- Ni3TiEu2 in P-3, trigonal: PBE+U net magnetic moment μ 2.36 μB per atom
- PtVS4 in P2/m, monoclinic, at 1 GPa: DFT (LDA) net magnetic moment μ 0.18 μB per atom